{"compound": "Cs4AuBr2Cl", "space_group": "P2/m, no. 10", "method": "PET-MAD-S 1.6 (machine-learned potential)", "formation energy [eV per atom]": -1.7}
{"compound": "Sn6SSe3Te2", "space_group": "Pmm2, no. 25", "method": "SevenNet-0 (machine-learned potential)", "formation energy [eV per atom]": -0.4}
{"compound": "PbB2HfSe6", "space_group": "R-3, no. 148", "method": "LDA", "formation energy [eV per atom]": -0.4}
{"compound": "ordered W0.5Mo0.5Ge0.75Si1.25", "space_group": "P4mm, no. 99", "method": "LDA", "formation energy [eV per atom]": -0.3}
{"compound": "CaSnI4", "space_group": "C2/m, no. 12", "method": "r2SCAN", "remark": "doubtful: it includes the strain energy of another functional's geometry", "formation energy [eV per atom]": -1.4}
{"compound": "ordered KSnTe0.5Se2.5", "space_group": "P1, no. 1", "method": "optB88-vdW", "remark": "doubtful: it includes the strain energy of another functional's geometry", "formation energy [eV per atom]": -0.6}
{"compound": "Sr2LaCu", "space_group": "P4mm, no. 99", "method": "PBEsol", "formation energy [eV per atom]": 0.0}
{"compound": "HfNi2Cu", "space_group": "I-4m2, no. 119", "method": "r2SCAN+rVV10", "formation energy [eV per atom]": -0.4}